Calculated properties

AM05 predicts that the (10-10) L11 CuNi surface (5.0 Å film) has a density of states within about 0.2 eV of the Fermi energy of 1.184 states/eV per atom, a spin polarisation in the vicinity of the Fermi level of -57.99 % and a highest spin magnetic moment among all atomic sites of 0.572 μB.